Calculated properties

## alpha-GaN, (Va(Ga)–F(i)) defect complex, charge +1, spin 3/2, about C3v symmetry, nucleus: N with 3 Ga at 1.92 to 1.93 Å, with the most spin, mean of 3 alike
DD-PBE0 on HSE06 geometries results
remark: a state with opposed spins is lower; the ground state is unsure
a_iso(¹⁴N): 10.9 MHz
¹⁴N anisotropic hyperfine constant b (A∥ = a + 2b): 13.2 MHz
¹⁴N quadrupole coupling constant e²qQ/h: 4.27 MHz
site spin magnetisation (Voronoi-cell integration): 0.856 electrons

## β-Si3N4 [P63/m], (B(Si)–C(N)) defect complex, charge -1, spin 1/2, on the N site with 3 Si at a mean 1.73 Å, about Cs symmetry, nucleus: N with 1 B at 1.62 Å and 2 Si at 1.71 to 1.72 Å, 2.65 Å from the atom with the most spin, mean of 2 alike
HSE06 results
a_iso(¹⁴N): 7.51 MHz
¹⁴N anisotropic hyperfine constant b (A∥ = a + 2b): 1.16 MHz
¹⁴N quadrupole coupling constant e²qQ/h: -2.51 MHz
asymmetry parameter η: 0.33
site spin magnetisation (Voronoi-cell integration): 0.020 electrons
atomic s spin population ρ_s (PAW sphere): 0.003 electrons